Simulation summary

| Formula | Space group | System | Functional | Remark | Result |
|---|---|---|---|---|---|
| monoclinic Zr$_{2}$CuSi$_{2}$ | C2/m, No. 12 | - | r2SCAN | - | formation energy -0.81 eV atom⁻¹ |
| triclinic Cs$_{8}$Sm$_{7}$Ge$_{8}$SbSe$_{32}$ | P1, No. 1 | - | HSEsol | - | formation energy -1.24 eV atom⁻¹ |
| tetragonal Sc$_{5}$Cu$_{2}$(110) surface | I4/mmm, No. 139 | - | r2SCAN | - | surface energy σ 1.23 J/m^2 |
| trigonal CdMnTeO$_{6}$ | P312, No. 149 | - | r²SCAN+U | the magnetic order is undecided | magnetic moment 0.33 μB per atom |
| orthorhombic ZrNi$_{5}$Zn$_{7}$ | Imm2, No. 44 | - | r2SCAN | - | B$_{0}$ 138 GPa |
| monoclinic W$_{15}$FeB$_{16}$(001) surface | C2, No. 5 | - | r2SCAN | - | surface energy σ 2.80 J/m^2 |
| trigonal PbLa$_{2}$Br$_{2}$ | P$\bar{3}$m1, No. 164 | - | r²SCAN+rVV10 | - | mass density 6.09 g cm⁻³; signed distance to the hull of all other phases (positive above) 11 meV/atom; cohesive energy E$_{c}$ 4.52 eV atom⁻¹ |
| orthorhombic BiGaO$_{3}$ | Pcca, No. 54 | neutral missing O atom | r²SCAN+rVV10 | - | change in total supercell magnetisation on introducing a vacancy 0.00 μ_B |